Calculated properties

- AlInTeO6 (space group P312, trigonal): a calculation of effective masses (r²SCAN on HSE06's structure, without spin-orbit coupling) m_h* along the heaviest direction 20.01 m_e, vertical energy spacing from the valence band edge to the next band below 0.48 eV, minimum energy spacing between the highest and second-highest valence bands near the band edge 0.01 eV
- Al5Lu3C6 (space group P31m, trigonal): r²SCAN+rVV10 m_h* along the heaviest direction 0.99 m_e, vertical energy spacing from the valence band edge to the next band below 0.09 eV, minimum interband spacing to the next-higher band over near-edge electron states 0.90 eV, minimum energy spacing between the highest and second-highest valence bands near the band edge 0.02 eV, limited DOS effective mass of electrons 1.45 m_e
- MgNaSb (space group P4/nmm, tetragonal): r2SCAN meta-GGA m_h* along the heaviest direction 1.74 m_e, vertical energy spacing from the valence band edge to the next band below 0.44 eV, minimum interband spacing to the next-higher band over near-edge electron states 0.00 eV, minimum energy spacing between the highest and second-highest valence bands near the band edge 0.00 eV, largest r²SCAN effective mass of either carrier type along any direction 1.74 m_e
- CdKAs (space group P4/nmm, tetragonal): r²SCAN+rVV10 m_h* along the heaviest direction 43.41 m_e, vertical energy spacing from the valence band edge to the next band below 0.00 eV, minimum interband spacing to the next-higher band over near-edge electron states 0.26 eV, minimum energy spacing between the highest and second-highest valence bands near the band edge 0.00 eV, average effective mass of the heavier carrier 0.50 m_e, electron–hole directional contrast 6.6
- GaAcO3 (space group Cmcm, orthorhombic): a calculation of effective masses (r²SCAN on HSE06's structure, without spin-orbit coupling) (remark: or more) m_h* along the heaviest direction 50 m_e
- Nb2Sn3CdBa6O18 (space group I4mm, tetragonal): r2SCAN meta-GGA (remark: or more) m_h* along the heaviest direction 50 m_e
- Ca3MgSi2 (space group Pmn21): r²SCAN+rVV10 m_h* along the heaviest direction 1.48 m_e, vertical energy spacing from the valence band edge to the next band below 0.35 eV, minimum interband spacing to the next-higher band over near-edge electron states 0.00 eV, minimum energy spacing between the highest and second-highest valence bands near the band edge 0.26 eV, average effective mass of the heavier carrier 0.45 m_e, electron–hole directional contrast 43.7
- CdNaAs (space group Pca21, orthorhombic): r2SCAN meta-GGA m_h* along the heaviest direction 1.05 m_e, vertical energy spacing from the valence band edge to the next band below 0.26 eV, minimum interband spacing to the next-higher band over near-edge electron states 0.48 eV, minimum energy spacing between the highest and second-highest valence bands near the band edge 0.17 eV, average effective mass of the heavier carrier 0.56 m_e
- Al2CaC2 (space group P-3m1, trigonal): r2SCAN meta-GGA m_h* along the heaviest direction 1.22 m_e, density of states effective mass of holes m_dh 1.70 m_e, vertical energy spacing from the valence band edge to the next band below 0.00 eV, minimum energy spacing between the highest and second-highest valence bands near the band edge 0.00 eV, limited DOS effective mass of electrons 1.32 m_e
- SnFeSe2 (space group Pmmn, orthorhombic): r2SCAN meta-GGA (remark: or more) m_h* along the heaviest direction 50 m_e
- tetragonal zircon VBiO4 (space group I41/amd, tetragonal): r2SCAN meta-GGA m_h* along the heaviest direction 1.90 m_e, vertical energy spacing from the valence band edge to the next band below 0.89 eV, minimum interband spacing to the next-higher band over near-edge electron states 0.34 eV, minimum energy spacing between the highest and second-highest valence bands near the band edge 0.68 eV
- CaZn2AsP (space group P2/m): r2SCAN meta-GGA m_h* along the heaviest direction 0.64 m_e, vertical energy spacing from the valence band edge to the next band below 0.02 eV, minimum interband spacing to the next-higher band over near-edge electron states 0.09 eV, minimum energy spacing between the highest and second-highest valence bands near the band edge 0.00 eV, average effective mass of the heavier carrier 0.37 m_e
- ZnCd2TeO6 (space group R3, rhombohedral): r2SCAN meta-GGA m_h* along the heaviest direction 8.57 m_e, vertical energy spacing from the valence band edge to the next band below 0.10 eV, minimum interband spacing to the next-higher band over near-edge electron states 4.14 eV, minimum energy spacing between the highest and second-highest valence bands near the band edge 0.00 eV, energy of the lowest opposite-spin conduction state above the conduction band minimum 0.00 eV, splitting between the spin-up and spin-down valence band maxima 0.00 eV
- SnP2S6 (space group R3, rhombohedral): a calculation of effective masses (r²SCAN on HSE06's structure, without spin-orbit coupling) (remark: or more) m_h* along the heaviest direction 50 m_e
- Ba2AuO3 (space group C2/m): r2SCAN meta-GGA m_h* along the heaviest direction 34.86 m_e, vertical energy spacing from the valence band edge to the next band below 0.51 eV, minimum interband spacing to the next-higher band over near-edge electron states 0.40 eV, minimum energy spacing between the highest and second-highest valence bands near the band edge 0.26 eV, energy of the lowest opposite-spin conduction state above the conduction band minimum 0.00 eV, splitting between the spin-up and spin-down valence band maxima 0.00 eV
- Cd2RaAs2 (space group I4/mmm, tetragonal): r²SCAN+rVV10 m_h* along the heaviest direction 1.18 m_e, vertical energy spacing from the valence band edge to the next band below 0.43 eV, minimum interband spacing to the next-higher band over near-edge electron states 0.32 eV, minimum energy spacing between the highest and second-highest valence bands near the band edge 0.36 eV, average effective mass of the heavier carrier 0.28 m_e, electron–hole directional contrast 50.1
- In4V2O7 (space group P-3m1): r²SCAN+rVV10 m_h* along the heaviest direction 1.01 m_e, vertical energy spacing from the valence band edge to the next band below 2.15 eV, minimum interband spacing to the next-higher band over near-edge electron states 0.00 eV, minimum energy spacing between the highest and second-highest valence bands near the band edge 1.78 eV, energy of the lowest opposite-spin conduction state above the conduction band minimum 0.00 eV, splitting between the spin-up and spin-down valence band maxima 0.00 eV
- SnSr2 (space group Pnma, orthorhombic): r²SCAN+rVV10 m_h* along the heaviest direction 1.88 m_e, vertical energy spacing from the valence band edge to the next band below 0.26 eV, minimum interband spacing to the next-higher band over near-edge electron states 0.56 eV, minimum energy spacing between the highest and second-highest valence bands near the band edge 0.17 eV, average effective mass of the heavier carrier 0.46 m_e, electron–hole directional contrast 37.1
- Ag2Cs3Ge2Cl9 (space group Cm, monoclinic): r2SCAN meta-GGA (remark: or more) m_h* along the heaviest direction 50 m_e
- Th2PON (space group Amm2, orthorhombic): r2SCAN meta-GGA m_h* along the heaviest direction 2.71 m_e, density of states effective mass of holes m_dh 0.95 m_e, vertical energy spacing from the valence band edge to the next band below 0.26 eV, minimum energy spacing between the highest and second-highest valence bands near the band edge 0.17 eV
- KTaO3 (space group Pm-3m): r²SCAN+rVV10 m_h* along the heaviest direction 1.995 m_e, vertical energy spacing from the valence band edge to the next band below 0.00 eV, conduction-band complexity factor 7.6
- InTlSeS (space group P63/mmc, hexagonal): r²SCAN+rVV10 m_h* along the heaviest direction 1.86 m_e, vertical energy spacing from the valence band edge to the next band below 0.82 eV, minimum interband spacing to the next-higher band over near-edge electron states 0.00 eV, minimum energy spacing between the highest and second-highest valence bands near the band edge 0.33 eV, limited DOS effective mass of electrons 1.39 m_e
- Zn3B2O6 (space group Pnnm, orthorhombic): r2SCAN meta-GGA m_h* along the heaviest direction 4.32 m_e, vertical energy spacing from the valence band edge to the next band below 0.67 eV, minimum interband spacing to the next-higher band over near-edge electron states 1.48 eV, minimum energy spacing between the highest and second-highest valence bands near the band edge 0.47 eV, energy of the lowest opposite-spin conduction state above the conduction band minimum 0.00 eV, splitting between the spin-up and spin-down valence band maxima 0.00 eV
- FeTlSe2 (space group I-4m2, tetragonal): r2SCAN meta-GGA (remark: or more) m_h* along the heaviest direction 50 m_e
- Li3BN2 (space group P42/mnm): a calculation of effective masses (r²SCAN on HSE06's structure, without spin-orbit coupling) (remark: or more) m_h* along the heaviest direction 50 m_e
- SnHgTl2S4 (space group I-42m, tetragonal): r²SCAN+rVV10 m_h* along the heaviest direction 1.59 m_e, vertical energy spacing from the valence band edge to the next band below 1.20 eV, minimum interband spacing to the next-higher band over near-edge electron states 1.09 eV, minimum energy spacing between the highest and second-highest valence bands near the band edge 0.97 eV
- RbZn4AsP2 (space group R-3m): r2SCAN meta-GGA m_h* along the heaviest direction 5.85 m_e, vertical energy spacing from the valence band edge to the next band below 0.00 eV, minimum interband spacing to the next-higher band over near-edge electron states 0.46 eV, minimum energy spacing between the highest and second-highest valence bands near the band edge 0.00 eV, conduction-band complexity factor 8.2
- V2ZrRb2O8 (space group P-3, trigonal): r2SCAN meta-GGA m_h* along the heaviest direction 16.68 m_e, vertical energy spacing from the valence band edge to the next band below 0.21 eV, minimum interband spacing to the next-higher band over near-edge electron states 0.00 eV, minimum energy spacing between the highest and second-highest valence bands near the band edge 0.00 eV
- SnMgNa2 (space group P63/mmc, hexagonal): r²SCAN+rVV10 m_h* along the heaviest direction 12.96 m_e, vertical energy spacing from the valence band edge to the next band below 0.00 eV, minimum interband spacing to the next-higher band over near-edge electron states 2.53 eV, minimum energy spacing between the highest and second-highest valence bands near the band edge 0.00 eV, energy of the lowest opposite-spin conduction state above the conduction band minimum 0.00 eV, splitting between the spin-up and spin-down valence band maxima 0.00 eV
- NaGeP (space group R3m, rhombohedral): r2SCAN meta-GGA m_h* along the heaviest direction 2.70 m_e, vertical energy spacing from the valence band edge to the next band below 1.70 eV, N_v*K* (holes) 21.1
- Sn2Bi2Te5 (space group P-3m1, trigonal): r²SCAN+rVV10 m_h* along the heaviest direction 0.73 m_e, vertical energy spacing from the valence band edge to the next band below 0.53 eV, minimum interband spacing to the next-higher band over near-edge electron states 0.12 eV, minimum energy spacing between the highest and second-highest valence bands near the band edge 0.29 eV
- clinopyroxene MgGeO3 (space group C2/c, monoclinic): r2SCAN meta-GGA m_h* along the heaviest direction 7.75 m_e, vertical energy spacing from the valence band edge to the next band below 0.58 eV, minimum interband spacing to the next-higher band over near-edge electron states 2.11 eV, minimum energy spacing between the highest and second-highest valence bands near the band edge 0.42 eV, energy of the lowest opposite-spin conduction state above the conduction band minimum 0.00 eV, splitting between the spin-up and spin-down valence band maxima 0.00 eV